Computed values

HfTcFeSb in F-43m / HSE06 / calculated VBM–CBM gap 1.2 eV
rhombohedral AgBr6InNa2 in #146 / HSE06 / calculated VBM–CBM gap 2.6 eV
W2Co3Rh3 in P-6m2 / r2SCAN / calculated VBM–CBM gap 0.0 eV
orthorhombic AsCaMgPSr in #36 / GW (G0W0@r²SCAN) / calculated VBM–CBM gap 2.2 eV
tetragonal AgB2Mg2Rh5 in #127 / r2SCAN / calculated VBM–CBM gap 0.0 eV
orthorhombic ordered Ba0.8Sr0.2S in #71 / GW (G0W0@r²SCAN) / calculated VBM–CBM gap 3.9 eV
tetragonal InSb2Zn in #122 / HSE06 / calculated VBM–CBM gap 0.0 eV
triclinic F8HgKPd2 in #2 / HSE06 / calculated VBM–CBM gap 0.3 eV
tetragonal BrFPu in #129 / HSE06 / calculated VBM–CBM gap 0.6 eV
monoclinic ErS2 in #14 / HSE06 (remark: 4f levels left out) / calculated VBM–CBM gap 1.1 eV
monoclinic Cs2PS4 in #11 / HSE06 / calculated VBM–CBM gap 0.0 eV
monoclinic Cl8In2TlU in #10 / HSE06 / calculated VBM–CBM gap 1.2 eV
RbBeTiSe3 in P21/m / HSE06 / calculated VBM–CBM gap 1.0 eV
monoclinic BaGa2Ge2O8 in #14 / HSE06 / calculated VBM–CBM gap 5.3 eV
orthorhombic F3K2O2V in #62 / HSE06 / calculated VBM–CBM gap 4.8 eV
NaTlWS4 in P21/m / HSE06 / calculated VBM–CBM gap 2.6 eV